Computed values

[GGA-PBEsol] migration of Ag atoms along the symmetric Σ7 [-111] tilt grain boundary on the (321) plane in fcc Rh (remark: the same calculation in r2SCAN missed its lab check): activation enthalpy of diffusion in the [-111] direction, including any defect formation enthalpy = 1.84 eV, activation enthalpy of diffusion in the [1-45] direction, including any defect formation enthalpy = 2.14 eV, activation energy in the easiest direction minus the bulk value = -1.99 eV, activation enthalpy of s·δ·Dgb relative to volume diffusion, lowest-energy direction = -2.28 eV